First-principles data

Compound & Symmetry & Method & Remark & ΔH$_f$ [eV atom⁻¹] \\
\hline
monoclinic CoTa$_5$ & C2/m, monoclinic & MACE-MPA-0 (machine-learned potential) & - & -0.02 \\
orthorhombic Ge$_2$HfSi$_4$Ti$_3$V$_2$ & Pmm2, orthorhombic & optB86b-vdW & doubtful: it includes the strain energy of another functional's geometry & -0.39 \\